- hydroxylated monoclinic HfO2(-111) slab carrying 2.3 terminal OH groups, 2.3 bridging OH groups and 2.3 H2O molecules per square nanometer of surface, surface Hf atom (bonded to 7 O; 2.6 Å below the surface's top heavy atom; one of 9 alike): HSE06 ΔSCF on r2SCAN+rVV10 geometries (remark: its lab check passed, but had no case like this; its calibration, in a metal, may not carry over; less sure for a transition metal in a compound) Hf 4f7/2 CEBE (vs. vacuum, calibrated to one measured line) 21.03 eV
- a-SiO2 (4.1 OH/nm²), Hf atom (in H2HfO2; bonded to 2 O, and to 3 O of the surface) of the adsorbed product of the step O-H* + O-Hf(OH)3* → (O)2Hf(OH)2* + H2O (earlier: HfCl4 binds at O-H and loses Cl as HCl, then H2O replaces the grafted group's Cl with OH, releasing HCl (three times)), coverage 0.69 per nm²: r2SCAN ΔSCF on r2SCAN+rVV10 geometries (remark: its lab check passed, but had no case like this; one small patch, and a learned potential made the glass; the surface is metastable, as it has a lower form; its calibration, in a metal, may not carry over; the product may have lower forms; less sure for a transition metal in a compound) EB(Hf 4f7/2) (adsorbate-free surface E_vac = 0, calibrated to one experimental line) 23.09 eV
- β-Si3N4 (0001) facet functionalized with OH at 6.0/nm² and NH at 6.0/nm², Hf atom (in C8H25HfN4; bonded to 4 N, and to O of the surface) of reacted Hf(NMe2)4 (turned into C8H25HfN4 (with H from the slab, on O)), coverage 0.67 per nm²: HSE06 ΔSCF on r2SCAN+rVV10 geometries (remark: its lab check passed, but had no case like this; the surface is metastable, as it has a lower form; its calibration, in a metal, may not carry over; other products may be lower; less sure for a transition metal in a compound) EB(Hf 4f7/2) (adsorbate-free surface E_vac = 0, calibrated to one experimental line) 20.67 eV